| compound | symmetry | case | functional | result |
|---|---|---|---|---|
| TiVO₄ | C2/m | - | r2SCAN+U+rVV10 | volumetric mass density 3.87 g/cm^3; E_hull (compound itself excluded from the hull) 25 meV atom⁻¹ |
| Ag₂ZnCl₄ | Pnma | - | r2SCAN | volumetric mass density 4.17 g/cm^3; E_hull (compound itself excluded from the hull) 2 meV atom⁻¹; cohesive energy of the solid 2.71 eV/atom |
| Zr₄W₃Re₅ | Pm | - | r2SCAN | volumetric mass density 14.36 g/cm^3; E_hull (compound itself excluded from the hull) -2 meV atom⁻¹; cohesive energy of the solid 7.36 eV/atom; density of states at the Fermi energy 0.72 per eV per atom |
| Ti₁₁H₄ | R-3m | nonmagnetic calculation | r2SCAN | volumetric mass density 4.41 g/cm^3; cohesive energy of the solid 4.24 eV/atom; density of states at the Fermi energy 0.657 per eV per atom |
| LiCu₃HfTe₄ | P-43m | - | r2SCAN | volumetric mass density 6.29 g/cm^3; cohesive energy of the solid 3.74 eV/atom |
| MoCoGe | F-43m | - | r2SCAN | volumetric mass density 8.60 g/cm^3; E_hull (compound itself excluded from the hull) 124 meV atom⁻¹; cohesive energy of the solid 4.72 eV/atom; density of states at the Fermi energy 1.06 per eV per atom |
| Cu₆GeMoS₈ | F-43m | - | r2SCAN | volumetric mass density 4.62 g/cm^3; E_hull (compound itself excluded from the hull) 47 meV atom⁻¹; cohesive energy of the solid 3.98 eV/atom |
| Ti₂GeO₆ | P321 | - | r2SCAN | volumetric mass density 4.90 g/cm^3; E_hull (compound itself excluded from the hull) 31 meV atom⁻¹; cohesive energy of the solid 6.16 eV/atom |
| RuNb₈O₉ | Pmmm | - | r2SCAN | volumetric mass density 7.39 g/cm^3; cohesive energy of the solid 6.69 eV/atom; density of states at the Fermi energy 0.40 per eV per atom |
| Y₄Sb₃O | I-42d | - | r2SCAN | volumetric mass density 5.78 g/cm^3; E_hull (compound itself excluded from the hull) 154 meV atom⁻¹; cohesive energy of the solid 5.08 eV/atom; density of states at the Fermi energy 0.38 per eV per atom |
| Nb₅In₂Te₂ | I4/mmm | - | PBEsol | volumetric mass density 8.31 g/cm^3; density of states at the Fermi energy 0.80 per eV per atom |
| Rh7CuGe8 | Pm | - | r2SCAN | volumetric mass density 9.34 g/cm^3; E_hull (compound itself excluded from the hull) 7 meV atom⁻¹; cohesive energy of the solid 5.05 eV/atom; density of states at the Fermi energy 0.28 per eV per atom |
| Pd₂Pt₄Au₃ | Immm | - | r2SCAN | volumetric mass density 18.37 g/cm^3; E_hull (compound itself excluded from the hull) 32 meV atom⁻¹; cohesive energy of the solid 4.58 eV/atom; density of states at the Fermi energy 1.09 per eV per atom |
| ordered Mg₀.₅Zn₀.₅HfAl₄ | Imm2 | - | r2SCAN | volumetric mass density 5.46 g/cm^3; cohesive energy of the solid 3.98 eV/atom; density of states at the Fermi energy 0.338 per eV per atom |
| AgAlGe₂Se₄ | P2₁/c | - | r2SCAN+rVV10 | volumetric mass density 5.10 g/cm^3; E_hull (compound itself excluded from the hull) 71 meV atom⁻¹; cohesive energy of the solid 3.64 eV/atom |
| Ba₂PtCu₂ | Immm | - | r2SCAN | volumetric mass density 8.13 g/cm^3; E_hull (compound itself excluded from the hull) 106 meV atom⁻¹; cohesive energy of the solid 3.84 eV/atom; density of states at the Fermi energy 0.54 per eV per atom |